DFT results

Compound & Space group & System & Functional & Remark & Suppression of the phonon thermal conductivity at 300 K [%] & Excess thermal resistivity at 300 K [m K/kW] \\
\hline
3C-silicon carbide & - & point defect Asᵢ, charge +1, 2 unpaired electrons, no free-carrier scattering, 1e20 defects/cm³ & r2SCAN + T-matrix and Boltzmann transport & this method missed its lab check on dopants that give free carriers; the defect's scattering is probably a little low; leaves out scattering by the defect's spin or reorientation; may not be converged in the phonon mesh & 68 & 4.2 \\
bixbyite In2O3 & Ia-3 & interstitial B, charge +3, no free-carrier scattering, 1e20 defects/cm³ & r2SCAN + T-matrix and Boltzmann transport & this method missed its lab check on dopants that give free carriers; the defect's scattering is probably a little low & 27 & 28 \\
α-beryllium oxide & - & point defect P(O), charge -1, no free-carrier scattering, 1e20 defects/cm³, averaged over directions & PBEsol (partly with r2SCAN force constants) + T-matrix and Boltzmann transport & the same calculation in r2SCAN missed its lab check on dopants that give free carriers; the defect's scattering is probably a little low; the change in the bonds probably reaches beyond the atoms calculated & 52 & 2.9 \\
indium gallium zinc oxide (ZnInGaO₄) & R3m & point defect Mg(Ga), ordered model, charge -1, no free-carrier scattering, 1e20 defects/cm³, averaged over directions & r2SCAN + T-matrix and Boltzmann transport & this method missed its lab check on dopants that give free carriers; the defect's scattering is probably a little low; the real, disordered material conducts heat much less well; probably a little high, from the phonon mesh & 4.1 & 1.7 \\